DFT results

Calculations on a-Ge0.29Si0.32Se0.39 with r2SCAN+rVV10 (remark: a learned potential made the glass; this method failed its lab check; its conductivities tend to be low) yield an Allen–Feldman κ at 100 K of 0.193 W/mK, an Allen–Feldman κ at 150 K of 0.213 W/mK, an Allen–Feldman κ at 200 K of 0.222 W/mK, an Allen–Feldman κ at 250 K of 0.227 W/mK, an Allen–Feldman κ at 400 K of 0.233 W/mK and an Allen–Feldman κ at 500 K of 0.234 W/mK. With r2SCAN+rVV10, we obtain for amorphous Sb25Se44S31 (remark: a learned potential made the glass; this method failed its lab check; its conductivities tend to be low) an Allen–Feldman κ at 600 K of 0.148 W/mK.